Compound & Space group & System & Functional & Remark & Result \\
\hline
W-substituted Zn₂SnO₄ (P₄₁₂₂) (3.12% Zn-site substitution, [W] = 7.7×10²⁰ cm⁻³) & - & ordered neutral dopants, site CN = 6 (O neighbors), undoped-host lattice (r2SCAN), site sym. 2, w/o SOC & LAK on r2SCAN geometries & not checked against measurements & penetration of the Fermi level into the conduction band of the impurity-free host with as many electrons in a uniform positive background 0.947 eV \\
vitreous ZnSnO₃ & - & reaction Sn-O + HF → Sn-F + H-O of one molecule with one Sn-O bond, at the saddle point for one 2.05 Å bond chosen for a low-lying saddle, Sn under attack bound to 6 O, departing O bound to 3 Sn at 109° and 144° from the bond & r2SCAN+rVV10 & a learned potential made the glass; the attacked bond doesn't fully break & Bader effective charge of the Sn being attacked 2.54 e; Bader charge on the leaving O atom -1.33 e; net Bader charge on the reacting molecule's F -0.79 e; atoms-in-molecules (AIM) net charge of the transferred hydrogen 0.67 e \\
GaP & F-43m & in shear on (111) along [-1-12], other stresses relaxed & r2SCAN meta-GGA & - & smallest gallium–phosphorus separation at maximum stress between atoms that were neighbours at zero strain 2.29 angstrom; maximum Ga–P bond length at peak stress (bonds as defined in the unstrained crystal) 2.53 angstrom \\
polar orthorhombic Hf₀.₅Zr₀.₅O₂ (space group Pca2_1) with 6.25% of the cations replaced by La and 3.12% by W & - & zero stress, single Zr₁₅Hf₁₄La₂WO₆₄ SQS, homogeneous polarization switching via the tetragonal phase & r2SCAN+rVV10 & - & volume per cation site at the transition state 34.40 Å3; theoretical VBM–CBM gap (at the transition state) 3.36 eV \\
the reaction SiH2CH3* → SiHCH3* + H* on Mo/Si-terminated tetragonal MoSi2(110) & - & - & optB88-vdW//rev-vdW-DF2 & not checked against measurements & ΔE of reaction with adsorbates at infinite separation -0.24 eV \\
[Ce(C₂H₃O₂)(OH)(H₂O)₆]²⁺(aq) & - & tricapped trigonal prismatic, singlet, ligand bound by 2 carboxyl O; ligand, in any protonation state: acetate & B3LYP-D4/C-PCM with no outer waters & - & internuclear distance between the most positively charged H and the O bonded to it 0.972 angstrom; zero-point vibrational energy 539.4 kJ/mol; coordination number of Ce 9 \\
hydroxylated (111) surface of bixbyite-type Y₂O₃ with a bridging OH coverage of 3.1 nm⁻² & - & C atom (in C2H5S; bonded to 3 H and C) of reacted EtSH (split into C2H5S (on Y) and H (on O)), adsorbed at a surface density of 0.52 × 10¹⁴ per cm² & r2SCAN on r2SCAN+rVV10 geometries & other products may be lower & net Bader charge of the carbon atom in the ground state -0.01 e; atoms-in-molecules (AIM) charge on C with the core vacancy present and its charge counted -1.10 e; Bader electrons gained by the adsorbate upon core-hole creation (overestimates the charge transfer) 0.14 \\
argutite (germanium dioxide) & - & vanadium interstitial defect, at the lowest point of the migration energy curve & r2SCAN meta-GGA & the supercell may bias an open shell's anisotropy; not checked against measurements & algebraically smallest eigenvalue of P_ij, the elastic dipole tensor, in the +3 charge state with E_F at the valence-band edge (positive if the crystal expands) 14.2 eV; elastic dipole tensor, middle principal component, q = +3, E_F at VBM, positive if the defect expands the lattice 26.2 eV; maximum principal elastic dipole, charge +3, E_F − E_VBM = 0 (positive for expansion) 41.5 eV \\
reaction SiH3N(CH3)2* → N(CH3)2* + SiH3* on Ni-terminated δ-Ni2Si(100) (axes b < a < c) precovered with 2.9 CH2CHCH2 per nm² & - & slab area 1.05 × 10⁻¹⁴ cm² per cell & optB88-vdW//rev-vdW-DF2 & the same calculation in rev-vdW-DF2 missed its lab check on clean surfaces' barriers; the barrier may be too high, as the path starts above the reactants' lowest state; the layer rearranges into a higher form than its reference, and a lower one may exist & transition-state energy relative to the gas-phase reactant -0.29 eV; transition-state destabilisation relative to the clean surface, both energies referenced to the gas (positive = less stable) 0.97 eV \\
an O vacancy with added NH near the interface of monoclinic HfO2(001) on amorphous SiO2 & - & 0.7 Å into the monoclinic HfO2 from interface 1 & HISS & one site in one model; the passivant doesn't stay bonded at the defect; the same calculation in HSE06 missed its lab check & E_t − E_V (+3/+2, m-HfO₂) 2.17 eV; E_t − E_V (0/-2, m-HfO₂) 5.56 eV \\
H₂ adsorbed on Mo(110) already carrying 1.8 CH₂CHCHCH₂ adsorbates per square nanometre & - & slab area 1.12 × 10⁻¹⁴ cm² per cell & r2SCAN+rVV10//rev-vdW-DF2 & the same calculation in rev-vdW-DF2 missed its lab check on clean surfaces; the layer has a lower arrangement that the search missed & E_ads (negative if bound) -0.63 eV \\
an extra Ni atom in amorphous La2Hf2O7 & - & mean over cells' lowest sites & HSE06 on r2SCAN geometries & not checked against measurements; a learned potential made the glass; charge or spin leaves the guest in some cells & acceptor level (0/-) above E_v 4.34 eV \\
α-cristobalite SiO2(101) with 4.9 single silanols per nm² & - & etch step (*NH)SiF(CH3)2 + HF(g) → *NH2 + SiF2(CH3)2(g) (HF breaking the last Si-N back bond), 1.63 nm² cell & transition-state theory on HSE06-D3(BJ)//r2SCAN+rVV10 with a CCSD(T) cluster correction & r2SCAN+rVV10 missed its lab check on barriers & log10 of the elementary-step rate per free surface site in s⁻¹ from the gas at p = 1 Torr and T = 25 °C -4.5; log10 of the elementary-step rate per free surface site in s⁻¹ from the gas at p = 1 Torr and T = 250 °C -1.4; log10 of the elementary-step rate per free surface site in s⁻¹ from the gas at p = 1 Torr and T = 600 °C 0.3; log base 10 of the per-second reaction rate constant of the adsorbed species at 25 °C 0.9; log base 10 of the per-second reaction rate constant of the adsorbed species at 250 °C 5.7 \\
surface-hydroxylated (0001) α-Al₂O₃ (areal density of bridging OH = 15.3 nm⁻²) & - & Sb atom (in C4H12N2Sb; bonded to 2 N, and to O of the surface) of the adsorbed product of the step O-H* + Sb(NMe2)3 → O-Sb(NMe2)2* + HNMe2, adsorbed at a surface density of 0.73 × 10¹⁴ per cm² & r2SCAN+rVV10 & the product may have lower forms & shortest Sb-N bond distance 2.08 angstrom; longest Sb–N bond length 2.09 angstrom; Sb–O bond length to the surface 1.95 angstrom; vertical offset Δz from the highest non-H atom of the pre-adsorption surface 1.9 angstrom \\
monoclinic zirconia & P2₁/c & complex of substitutional N on the O site and substitutional La on the Zr site, charge +1, spin 1/2, on the O site with 3 Zr at a mean 2.09 Å, about C1 symmetry, nucleus: Zr with 7 O at 2.04 to 2.31 Å, 3.15 Å from the atom with the most spin & r2SCAN on HSE06 geometries & - & quadrupolar coupling constant of ⁹¹Zr -36.7 MHz; integrated spin magnetization in the atom's Voronoi volume 0.012 electrons \\
Ir(111) surface with a 1/4 ML (2×2) oxygen overlayer in fcc hollow sites & - & Cl atom (bonded to Sn, and to Ir of the surface; one of 2 alike) of intact adsorbed SnCl4, adsorbed at a surface density of 0.98 × 10¹⁴ per cm² & RPBE ΔSCF on r2SCAN+rVV10 geometries & not checked against measurements; at best metastable, as a reacted form is lower & ΔBE(Cl 2p3/2) vs. Cl bonded to Sn in SnCl₄(g) (adsorbate-free surface work function Φ added) -2.95 eV \\
amorphous In-Ga-Zn oxide (In:Ga:Zn = 4:1:1) & - & O atom (bonded to 3 In and 1 Ga; 3.29 Å from the defect) at interstitial H (charge +1; as a hydroxyl; nearest metals Ga at 2.6 Å, In at 2.6 Å, In at 2.8 Å, In at 3.0 Å and In at 3.3 Å) & r2SCAN meta-GGA & not checked against measurements; a learned potential made the glass; the structure isn't a minimum in HSE06; includes a lasting rearrangement of the glass; without the cell's charged background, about 0.2 eV higher per unit of positive charge; with the core hole its sign may differ & initial-state chemical shift of the O 1s binding energy from its mean in the defect-free film 0.65 eV; initial-state O 1s core-level binding energy shift relative to the same atom in the defect-free structure 0.15 eV \\
amorphous In-Ga-Zn oxide (In:Ga:Zn = 3:1:1) & - & In atom (bonded to 5 O; 3.82 Å from the defect) at an O vacancy (charge +2; the missing O was bonded to 2 In and 2 Zn; nearest metals Zn at 2.1 Å, In at 2.2 Å, In at 2.4 Å, Zn at 3.1 Å and In at 3.8 Å) & r2SCAN meta-GGA & such values missed their lab check, which had only other elements; a learned potential made the glass & indium-115 quadrupolar coupling C_Q 256 MHz; quadrupolar asymmetry parameter η_Q 0.48 \\
bare GaN(101̄0) surface & - & O atom (in OH; bonded to H, and to Ga of the surface) of reacted H2O (split into OH (on Ga) and H (on N)), adsorbed at a surface density of 1.01 × 10¹⁴ per cm² & PBEsol ΔSCF on r2SCAN+rVV10 geometries & its lab check passed, but had no case like this; other products may be lower & O 1s binding energy (referenced to the vacuum level of the adsorbate-free surface, calibrated to one measured line) 535.61 eV \\
4H-silicon carbide & P6₃mc & complex of a Si vacancy and substitutional As on the Si site, one Si(h) and one Si(k) site, total magnetic moment 2 μB in charge state +1 and 3 μB in charge state 0, metastable configuration for charge +1 & DD-r2SCAN & the same atoms are lower as another defect; may be a broken-symmetry spin state; the spin is unsure & mass-weighted atomic displacement between the relaxed +1 and 0 charge states 0.91 amu^½ Å; peak atomic displacement for the +1/0 charge-state pair 0.13 angstrom \\
a-In–Ga–Zn–O with cation ratio In:Ga:Zn = 2:1:2 & - & Ga atom (bonded to 5 O at 1.83 to 2.09 Å), pristine structure from quench run 7 & r2SCAN with semicore states & such values missed their lab check; a learned potential made the glass & ⁷¹Ga quadrupolar coupling constant C_Q -20.5 MHz \\
OH⁻-mediated Ge–Si bond scission in the SiGe model cluster GeH₂(SiH₃)-SiH₃ in water & - & without additional explicit water molecules, etchant 1 mol L⁻¹, direct path (no adduct) & ωB97M-V/SMD//B3LYP-D4 & this method missed its lab check; with so few waters the barrier may be far off; ωB97M-V's barriers for Ge and SiGe are far above those from measured etch rates & ΔE‡_elec(gas) contribution to ΔG‡ (25 °C) -111.6 kJ/mol; implicit-solvent correction to the activation free energy at 25 °C 171.1 kJ/mol; ΔZPVE term in ΔG‡ (25 °C) -9.0 kJ/mol; thermal enthalpy part of the Gibbs energy barrier at 25 °C -1.2 kJ/mol; −TΔS contribution to ΔG‡ at 25 °C 28.5 kJ/mol \\
reaction Hf(N(CH3)2)2(NH2)(Cp)* → Hf(N(CH3)2)2Cp(NH)* + H* on Hf/N-terminated HfN(100) & - & - & harmonic transition-state theory on RPBE//rev-vdW-DF2 & the barrier may be too low, as DFT didn't follow the whole path & log10 of the forward rate constant in s⁻¹ at 200 °C 6.2; log10 of the forward rate constant in s⁻¹ at 300 °C 7.4; log10 of the forward rate constant in s⁻¹ at 400 °C 8.3; lg(k_rev/s⁻¹) at 300 °C, site-normalised, unit coverages -0.4 \\
bare AlN(101̄0) surface & - & C atom (in C2H5; bonded to 3 H and C) of reacted GaEt3 (split into C4H10Ga (on Al and N) and C2H5 (on Al)), adsorbed at a surface density of 1.08 × 10¹⁴ per cm² & r2SCAN+rVV10 & other products may be lower & C–H bond length 1.10 angstrom; C–C bond length 1.53 angstrom; vertical offset Δz from the highest non-H atom of the pre-adsorption surface 2.5 angstrom \\
inward diffusion of B at the Co/Si-terminated CoSi2(110) surface & - & 1.2 B atoms/nm², from its most stable site up to 2.15 Å deep to that 2.15 to 4.3 Å deep & rev-vdW-DF2 & not checked against measurements; a host atom moved far off its site; a lower route may have been missed; the saddle leads to a state with a displaced host atom & overall ΔE‡ (no ZPE correction) 1.57 eV; shift in activation energy due to zero-point vibrations -0.02 eV; preexponential factor A at 300 °C 7.1e+12 s⁻¹ \\
diffusion of subsurface N toward the Si-terminated IrSi(011) surface & - & a, b, c labelled so that b < a < c, most weakly bound adatom of the N layer at 5.1 atoms per square nanometre (4 per cell), all other adatoms left adsorbed, from the lowest-energy site between 2.15 and 4.3 Å deep to the lowest-energy site no deeper than 2.15 Å & rev-vdW-DF2 & not checked against measurements; the layer reconstructs the surface, and other reconstructions may be lower; a whole plane shifted sideways, so it may depend on the slab's size & overall ΔE‡ (no ZPE correction) 1.81 eV; shift in activation energy due to zero-point vibrations -0.05 eV; preexponential factor A at 300 °C 1e+13 s⁻¹ \\
gaseous InC8H22N3, the monomer of In2(NHtBu)2(NMe2)4 & - & from the crystal with space group P21/c, 2 formula units per primitive cell, hypothetical packing copied from the Al analogue & rev-vdW-DF2 & - & permanent dipole moment 1.38 D \\
adlayer of NiCp on Al-terminated Ni2Al3(10-11) & - & slab area 1.93 × 10⁻¹⁴ cm² per cell & RPBE//rev-vdW-DF2 & not checked against measurements & integral formation energy per adsorbate at 3.6 nm⁻², Ni(s)/CH₄(g)/H₂(g) references 5.54 eV; integral formation energy per adsorbate at 4.7 nm⁻², Ni(s)/CH₄(g)/H₂(g) references 6.32 eV \\
antimonselite (antimony selenide) & - & Si interstitial defect, using elemental reference phases for the atomic chemical potentials & r2SCAN+rVV10 with HSE06 band edges & a lower state may be missing; not checked against measurements & E_form (E_F at midgap) 0.06 eV; q minimizing the formation energy E_f(q) at E_F = E_g/2 above the VBM 2 e \\
CH₂CHCHCH₂* → CH₂CHCCH₂* + H* on Rh(211) precovered with 5.6 O/nm² & - & slab area 1.07 × 10⁻¹⁴ cm² per cell & RPBE//rev-vdW-DF2 & the layer rearranges into a higher form than its reference, and a lower one may exist; the search may have missed a lower arrangement of the layer; any barrier to entering the layer is left out & transition-state energy relative to the gas-phase reactant 0.43 eV \\
a-In–Ga–Zn–O with cation ratio In:Ga:Zn = 1:4:1 & - & In atom (bonded to 5 O; 2.70 Å from the defect) at interstitial H (charge -1; as a hydroxyl; nearest metals Ga at 2.5 Å, Ga at 2.7 Å, In at 2.7 Å, In at 2.7 Å and Zn at 2.8 Å) & HSE06 on r2SCAN geometries & such values missed their lab check, which had only other elements; a learned potential made the glass; metals trap two of the electrons, and in HSE06 such forms are almost never as stable as charge +1; includes a lasting rearrangement of the glass & indium-115 quadrupolar coupling C_Q 290 MHz \\
bare Ru(0001) & - & C atom (bonded to 3 H and C; one of 9 alike) of intact adsorbed Ta(NtBu)(NEt2)3, coverage 0.63 per nm² & RPBE ΔSCF on r2SCAN+rVV10 geometries & not checked against measurements; a charge-transfer final state, so the main line may lie higher & core-level C 1s binding-energy shift (relative to C bonded to 3 H and C in gaseous Ta(NtBu)(NEt2)3, a mean over 9 such atoms, after adding the adsorbate-free surface's work function) 0.14 eV \\